Computed values

tetragonal PrSCl (P4/nmm, #129), +1.2% shear deformation between [110] and [001]
functional: TASK
maximum local spin moment: 1.881 μ_B

SnO (I4/m), +2.4% biaxial strain in the (100) plane, other dimensions held
functional: rev-vdW-DF2
remark: doubtful
average electron effective mass: 0.47 m₀

monoclinic ordered Sn₀.₅Ge₀.₅Se₂ (C2/m, #12), fixed SnPtSe₄ cell
functional: r2SCAN+rVV10
mean NN distance: 2.605 Å
avg. NN distance at the Ge site (6 neighbors): 2.593 Å

monoclinic Ni₂Fe₅ (C2/m, #12)
functional: TM
DOS near EF (about ±0.2 eV): 0.867 states/eV per atom
spin polarization around the Fermi energy: -48.08 %
maximum local spin moment: 2.648 μ_B

tetragonal RuKF₂Cl₂ (P4/mmm, #123)
functional: HSE06 hybrid DFT
magnetic moment per atom: 0.17 μ_B/atom

monoclinic Al₂Mg₄Y₃ (C2/m, #12), fixed Y₃In₄Al₂ cell
functional: optPBE-vdW
DOS near EF (about ±0.2 eV): 0.723 states/eV per atom

tetragonal PuSi₂ (plutonium disilicide) (I4₁/amd, #141)
functional: HISS
remark: not the ground state
magnetic moment per atom: 1.57 μ_B/atom

trigonal Cu₅Pt₄Co₃ (P3m1, #156), fixed Co₃Ag₄Cu₅ cell
functional: r2SCAN meta-GGA
incompressibility: 169 GPa